Computed values

r2SCAN+rVV10 predicts that Ga4NP2Sb (space group P3m1) (+1% uniaxial strain along [1-100]) has a near-Fermi-level density of states (DOS, window half-width ≈ 0.2 eV) of 0.093 states/eV per atom.
AM05 predicts that InPdO2 (space group P63/mmc) has a near-Fermi-level density of states (DOS, window half-width ≈ 0.2 eV) of 0.196 states/eV per atom.
r2SCAN-L gives Al4Se3Po2 (space group C2/m) a near-Fermi-level density of states (DOS, window half-width ≈ 0.2 eV) of 0.278 states/eV per atom.
PBEsol gives RhLa2 (space group R-3m) (-2.4% biaxial strain in the (0001) plane, other dimensions held) (remark: doubtful: it relaxed to a cell whose proportions differ from the given one's by over 8%) a near-Fermi-level density of states (DOS, window half-width ≈ 0.2 eV) of 0.978 states/eV per atom, an avg. Fermi velocity vF of 4.045 10⁵ m/s, a total energy per atom referenced to zero strain of 10.86 meV/atom and a mean in-plane stress σ∥ (positive = tensile) of -2.646 GPa.
HSE12 predicts that Co6SiGe2 (space group P-62m) has a near-Fermi-level density of states (DOS, window half-width ≈ 0.2 eV) of 0.242 states/eV per atom, a spin polarization near the Fermi level of -6.89 % and a maximum local spin moment of 2.286 Bohr magnetons.
PBEsol gives ordered Ti0.75Zr0.25 (space group Pmm2) a near-Fermi-level density of states (DOS, window half-width ≈ 0.2 eV) of 1.181 states/eV per atom, an avg. Fermi velocity vF of 2.293 10⁵ m/s, a ħω_p (directional average) of 3.625 eV and a direction-averaged ρλ of 12.82 10⁻¹⁶ Ω m².
r2SCAN+D3(BJ) predicts that HfPbSe3Te (space group P3m1) (+0.8% biaxial strain in the (0001) plane) has a near-Fermi-level density of states (DOS, window half-width ≈ 0.2 eV) of 0.163 states/eV per atom, a total energy per atom referenced to zero strain of 1.131 meV/atom and a mean in-plane stress σ∥ (positive = tensile) of 0.833 GPa.
HSE06 gives Au2InAg (space group Pmm2) a near-Fermi-level density of states (DOS, window half-width ≈ 0.2 eV) of 0.262 states/eV per atom and an avg. Fermi velocity vF of 11.94 10⁵ m/s.
SOGGA predicts that Ru5Ge (space group P2/m) (+2% uniaxial strain along [010], other dimensions held) has a near-Fermi-level density of states (DOS, window half-width ≈ 0.2 eV) of 1.065 states/eV per atom, a total energy per atom referenced to zero strain of 6.746 meV/atom and a uniaxial stress (+ tensile, − compressive) of 8.124 GPa.
r²SCAN predicts that Cu4RhPtMg2 (space group I4/mmm) has a near-Fermi-level density of states (DOS, window half-width ≈ 0.2 eV) of 0.279 states/eV per atom.
r2SCAN+SOC predicts that antiperovskite InLa3O (space group Pm-3m) (at 0.5 GPa) has a near-Fermi-level density of states (DOS, window half-width ≈ 0.2 eV) of 0.583 states/eV per atom.
PBEsol+SOC predicts that Pt2FeCr (space group I-4m2) has a near-Fermi-level density of states (DOS, window half-width ≈ 0.2 eV) of 0.929 states/eV per atom, a maximum local spin moment of 2.833 Bohr magnetons and a maximum on-site orbital magnetic moment (absolute value) of 0.092 Bohr magnetons.
SCAN gives Ni2LaBaAs2 (space group P-3m1) a near-Fermi-level density of states (DOS, window half-width ≈ 0.2 eV) of 0.393 states/eV per atom.
HSE06 predicts that IrGaGe (space group F-43m) (on the lattice of CoGaGe) has a near-Fermi-level density of states (DOS, window half-width ≈ 0.2 eV) of 0.366 states/eV per atom and an avg. Fermi velocity vF of 10.39 10⁵ m/s.
r²SCAN gives Nb4CN3 (space group P-3m1) a near-Fermi-level density of states (DOS, window half-width ≈ 0.2 eV) of 0.283 states/eV per atom.
BEEF-vdW predicts that AlV3 (space group P4/mmm) has a near-Fermi-level density of states (DOS, window half-width ≈ 0.2 eV) of 0.798 states/eV per atom and an avg. Fermi velocity vF of 2.671 10⁵ m/s.
HSE06 gives Cu4AgTi (space group F-43m) a near-Fermi-level density of states (DOS, window half-width ≈ 0.2 eV) of 0.475 states/eV per atom.
r2SCAN+D3(BJ) gives In2Y2S (space group R-3m) (-1% biaxial strain in the (0001) plane) a near-Fermi-level density of states (DOS, window half-width ≈ 0.2 eV) of 0.561 states/eV per atom, a total energy per atom referenced to zero strain of 1.486 meV/atom and a mean in-plane stress σ∥ (positive = tensile) of -0.941 GPa.
r²SCAN gives Sn2CdFeSbAs3 (space group Cm) (remark: not the ground state) a near-Fermi-level density of states (DOS, window half-width ≈ 0.2 eV) of 0.112 states/eV per atom, a spin polarization near the Fermi level of 9.22 % and a maximum local spin moment of 3.259 Bohr magnetons.
TASK gives MgLaScCd (space group F-43m) a near-Fermi-level density of states (DOS, window half-width ≈ 0.2 eV) of 0.929 states/eV per atom and an avg. Fermi velocity vF of 2.963 10⁵ m/s.
LDA predicts that AgSrO2 (space group P4/mmm) (+0.8% uniaxial strain along [001]) has a near-Fermi-level density of states (DOS, window half-width ≈ 0.2 eV) of 0.162 states/eV per atom, an avg. Fermi velocity vF of 7.964 10⁵ m/s, a total energy per atom referenced to zero strain of 0.436 meV/atom and a uniaxial stress (+ tensile, − compressive) of 1.215 GPa.
WC gives V4FeW3 (space group Im-3m) (+3.6% shear strain between [110] and [001]) a near-Fermi-level density of states (DOS, window half-width ≈ 0.2 eV) of 0.543 states/eV per atom, a total energy per atom referenced to zero strain of 4.849 meV/atom and a tangential stress of 3.223 GPa.
WC gives VPd (space group Pmma) a near-Fermi-level density of states (DOS, window half-width ≈ 0.2 eV) of 1.224 states/eV per atom and an avg. Fermi velocity vF of 2.821 10⁵ m/s.
PBEsol predicts that Rh7Ti (space group Fm-3m) has a near-Fermi-level density of states (DOS, window half-width ≈ 0.2 eV) of 0.854 states/eV per atom.
MS1 gives TiW2Si2C5 (space group R3m) a near-Fermi-level density of states (DOS, window half-width ≈ 0.2 eV) of 0.335 states/eV per atom.
MS-PBEl gives SnHgCu2Se3Te (space group Cm) (-1.5% biaxial strain in the (010) plane, other dimensions held) a near-Fermi-level density of states (DOS, window half-width ≈ 0.2 eV) of 0.069 states/eV per atom.
HISS+SOC predicts that ordered InSn0.5Ge0.5Se2 (space group P2/m) has a near-Fermi-level density of states (DOS, window half-width ≈ 0.2 eV) of 0.347 states/eV per atom.
r2SCAN-L gives NiHfP (space group P-6m2) (+1.2% biaxial strain in the (0001) plane) a near-Fermi-level density of states (DOS, window half-width ≈ 0.2 eV) of 0.555 states/eV per atom, an avg. Fermi velocity vF of 4.101 10⁵ m/s, a total energy per atom referenced to zero strain of 4.396 meV/atom and a mean in-plane stress σ∥ (positive = tensile) of 4.455 GPa.
r2SCAN+D3(BJ) gives ordered HgBr0.5I0.5 (space group P42cm) a near-Fermi-level density of states (DOS, window half-width ≈ 0.2 eV) of 0.946 states/eV per atom.
r²SCAN gives CuSi (space group Immm) (at 2.5 GPa) a near-Fermi-level density of states (DOS, window half-width ≈ 0.2 eV) of 0.239 states/eV per atom and an avg. Fermi velocity vF of 8.578 10⁵ m/s.
r2SCAN+SOC predicts that AlRhPt2 (space group P4/mmm) has a near-Fermi-level density of states (DOS, window half-width ≈ 0.2 eV) of 0.653 states/eV per atom.
r²SCAN gives Zr2HfC (space group Cmmm) a near-Fermi-level density of states (DOS, window half-width ≈ 0.2 eV) of 0.547 states/eV per atom, an avg. Fermi velocity vF of 4.196 10⁵ m/s, a ħω_p (directional average) of 4.024 eV and a direction-averaged ρλ of 14.73 10⁻¹⁶ Ω m².